DFT (PBEsol) run on polar orthorhombic (Pca21) ZrO2 with Sc on 3.12% of the cation sites and Nb on 3.12% of the cation sites, zero stress, single Zr30ScNbO64 SQS, single domain, axis 1 ∥ long axis, axis 3 ∥ P (fluorite reference) (remark: not checked against measurements) finished: elastic stiffness constant C44 = 81 GPa, elastic stiffness constant C55 = 83 GPa, elastic stiffness constant C66 = 120 GPa
LAK ΔSCF on r2SCAN geometries run on amorphous oxide with a metal composition of In:Ga:Zn = 1:3:2, O atom (neighbours Ga at 1.80 Å (which has 4 O), Zn at 1.99 Å (4 O), In at 2.06 Å (4 O); 2.81 Å from the defect) at interstitial H (charge -1; as H on metal; nearest metals In at 1.8 Å, Ga at 2.7 Å, Ga at 2.7 Å, Zn at 2.8 Å and Zn at 2.9 Å) (remark: not checked against measurements; a learned potential made the glass; usually not the lowest form at this charge; without the cell's charged background, about 0.2 eV higher per unit of positive charge) finished: ΔE_B(O 1s) with respect to the pristine-film O average = -0.54 eV